Calculations on delta-Pd2Al3(0001) surface (thickness t = 15.7 Å) with DFT (PBE) yield a density of states within about 0.2 eV of the Fermi level of 0.242 states/eV per atom. Calculations on C1 N1 Nb2(10-10) surface [#166] (thickness t = 4.5 Å) with DFT (PBE) yield a density of states within about 0.2 eV of the Fermi level of 0.623 states/eV per atom.